gaseous Fe(CO)4(NH3), name: amminetetracarbonyliron; r2SCAN-D4//ωB97X-D3(BJ) (remark: not checked against measurements); vertical electron affinity: 0.63 eV; VDE of the anionic complex of weakly interacting fragments: 3.28 eV
gaseous SiFI3, name: fluorotriiodosilane; r2SCAN-D4//ωB97X-D3(BJ) (remark: not checked against measurements); vertical electron affinity: 0.62 eV; adiabatic electron affinity: 1.79 eV; anion vertical detachment energy: 2.72 eV
gaseous SnClI2, name: chlorodiiodotin; B2GP-PLYP-D3(BJ)//ωB97X-D3(BJ) (remark: not checked against measurements; probably a little low, as the bonds to iodine come out too short); vertical electron affinity: 3.19 eV; anion vertical detachment energy: 4.14 eV
gaseous AsI2, name: arsenic diiodide; PBE0-D3(BJ)//ωB97X-D3(BJ) (remark: not checked against measurements; probably a little low, as the bonds to iodine come out too short); vertical electron affinity: 1.82 eV
gaseous InOI, name: iodooxoindium; ωB97M-V//ωB97X-D3(BJ) (remark: not checked against measurements; probably a little low, as the bonds to iodine come out too short); vertical electron affinity: 1.02 eV
gaseous TeI3, name: tellurium triiodide; PBE0-D3(BJ)//ωB97X-D3(BJ) (remark: not checked against measurements; probably a little low, as the bonds to iodine come out too short); vertical electron affinity: 2.85 eV; anion vertical detachment energy: 3.70 eV
gaseous Cr(CO)4, name: tetracarbonylchromium; B2GP-PLYP-D3(BJ)//ωB97X-D3(BJ) (remark: not checked against measurements; spin-contaminated); vertical electron affinity: 0.92 eV; adiabatic electron affinity: 1.73 eV; anion vertical detachment energy: 1.92 eV
gaseous Ru(O2CH), name: (formato)ruthenium; B2GP-PLYP-D3(BJ)//ωB97X-D3(BJ) (remark: not checked against measurements; not a one-electron transition, so may not be a spectrum's first strong band); vertical electron affinity: 0.97 eV; anion vertical detachment energy: 1.33 eV
gaseous YI2(OH), name: hydroxodiiodoyttrium; B2GP-PLYP-D3(BJ)//ωB97X-D3(BJ) (remark: not checked against measurements; probably a little low, as the bonds to iodine come out too short); vertical electron affinity: 1.10 eV; anion vertical detachment energy: 1.37 eV
gaseous Ta(SH)4, name: tetrakis(sulfanyl)tantalum; B2GP-PLYP-D3(BJ)//ωB97X-D3(BJ) (remark: not checked against measurements; spin-contaminated); vertical electron affinity: 1.15 eV
gaseous VO2F, name: fluorodioxovanadium; CCSD(T)//ωB97X-D3(BJ) (remark: not checked against measurements); vertical electron affinity: 2.24 eV; adiabatic electron affinity: 2.67 eV
gaseous MoSF, name: fluorosulfidomolybdenum; B2GP-PLYP-D3(BJ)//ωB97X-D3(BJ) (remark: not checked against measurements); vertical electron affinity: 1.53 eV
gaseous GaCl2I, name: dichloroiodogallium; ωB97M-V//ωB97X-D3(BJ) (remark: not checked against measurements; probably a little low, as the bonds to iodine come out too short); vertical electron affinity: 0.62 eV; anion vertical detachment energy: 3.15 eV
gaseous CuF(OH), name: fluoro(hydroxo)copper; r2SCAN-D4//ωB97X-D3(BJ) (remark: not checked against measurements; the double hybrid and the other functionals disagree); vertical electron affinity: 2.59 eV; adiabatic electron affinity: 2.66 eV; anion vertical detachment energy: 2.91 eV
gaseous MnI(CO)4, name: tetracarbonyliodomanganese; PBE0-D3(BJ)//ωB97X-D3(BJ) (remark: not checked against measurements; probably a little low, as the bonds to iodine come out too short); vertical electron affinity: 2.24 eV; anion vertical detachment energy: 2.76 eV
gaseous NiClBr, name: bromochloronickel; r2SCAN-D4//ωB97X-D3(BJ) (remark: not checked against measurements; not a one-electron transition, so may not be a spectrum's first strong band); vertical electron affinity: 2.62 eV; anion vertical detachment energy: 2.80 eV
gaseous ZnFI, name: fluoroiodozinc; CCSD(T)//ωB97X-D3(BJ) (remark: not checked against measurements; probably a little low, as the bonds to iodine come out too short); vertical electron affinity: 0.36 eV; anion vertical detachment energy: 2.21 eV
gaseous CrI, name: chromium monoiodide; ωB97M-V//ωB97X-D3(BJ) (remark: not checked against measurements; probably a little low, as the bonds to iodine come out too short); vertical electron affinity: 1.15 eV
gaseous TaO2I, name: iododioxotantalum; PBE0-D3(BJ)//ωB97X-D3(BJ) (remark: not checked against measurements; probably a little low, as the bonds to iodine come out too short); vertical electron affinity: 2.62 eV; anion vertical detachment energy: 2.98 eV
gaseous WO(NMe2), name: (dimethylamido)oxotungsten; CCSD(T)//ωB97X-D3(BJ) (remark: not checked against measurements); vertical electron affinity: 1.10 eV
gaseous Co(CO)2(NO)(PH3), name: dicarbonyl(nitrosyl)(phosphine)cobalt; B2GP-PLYP-D3(BJ)//ωB97X-D3(BJ) (remark: not checked against measurements; the double hybrid and the other functionals disagree; spin-contaminated); vertical electron affinity: -0.41 eV
gaseous SiBr2, name: dibromosilylene; ωB97M-V//ωB97X-D3(BJ) (remark: not checked against measurements); vertical electron affinity: 1.07 eV; adiabatic electron affinity: 1.35 eV; anion vertical detachment energy: 1.55 eV
gaseous InClI, name: chloroiodoindium; r2SCAN-D4//ωB97X-D3(BJ) (remark: not checked against measurements; probably a little low, as the bonds to iodine come out too short); vertical electron affinity: 2.54 eV; anion vertical detachment energy: 3.41 eV
gaseous FeCpCl(CO)2, name: dicarbonylchloro(cyclopentadienyl)iron; B2GP-PLYP-D3(BJ)//ωB97X-D3(BJ) (remark: not checked against measurements; spin-contaminated); vertical electron affinity: 0.67 eV; adiabatic electron affinity: 1.32 eV; anion vertical detachment energy: 2.10 eV
gaseous Mo(CO)2(NO), name: dicarbonyl(nitrosyl)molybdenum; r2SCAN-D4//ωB97X-D3(BJ) (remark: not checked against measurements; lacks the spin-orbit correction); vertical electron affinity: 1.41 eV
gaseous CoCl(CO), name: carbonylchlorocobalt; r2SCAN-D4//ωB97X-D3(BJ) (remark: not checked against measurements; the double hybrid and the other functionals disagree); vertical electron affinity: 1.68 eV
gaseous Fe(dmbd)(CO)2, name: dicarbonyl(2,3-dimethylbutadiene)iron; ωB97M-V//ωB97X-D3(BJ) (remark: not checked against measurements; a ground state's spin is unsure; spin-contaminated); vertical electron affinity: 1.01 eV
gaseous AuF, name: gold monofluoride; PBE0-D3(BJ)//ωB97X-D3(BJ) (remark: not checked against measurements); vertical electron affinity: 2.09 eV; adiabatic electron affinity: 2.18 eV; anion vertical detachment energy: 2.42 eV
gaseous RhCp(SMe2), name: (cyclopentadienyl)(dimethyl sulfide)rhodium; B2GP-PLYP-D3(BJ)//ωB97X-D3(BJ) (remark: not checked against measurements; a ground state's spin is unsure; spin-contaminated; an electronic state is unsure); vertical electron affinity: -0.20 eV
gaseous MoCp(CO), name: carbonyl(cyclopentadienyl)molybdenum; r2SCAN-D4//ωB97X-D3(BJ) (remark: not checked against measurements; a ground state's spin is unsure); vertical electron affinity: 0.74 eV; adiabatic electron affinity: 0.90 eV; anion vertical detachment energy: 1.21 eV
gaseous MoCl(OMe), name: chloro(methoxo)molybdenum; B2GP-PLYP-D3(BJ)//ωB97X-D3(BJ) (remark: not checked against measurements; spin-contaminated); vertical electron affinity: 0.79 eV
gaseous ReI5, name: rhenium pentaiodide; r2SCAN-D4//ωB97X-D3(BJ) (remark: not checked against measurements; probably a little low, as the bonds to iodine come out too short); vertical electron affinity: 2.96 eV